Co₂Y₂La in C2/c by r2SCAN meta-GGA → Vzz at the La nucleus -5.15 ×10²¹ V/m², asymmetry parameter of the electric field gradient at La 0.08, La NQCC (absolute value) 25.7 MHz, highest-frequency La NQR line 5.50 MHz, Vzz at the Y nucleus -5.40 ×10²¹ V/m², asymmetry parameter of the electric field gradient at Y 0.30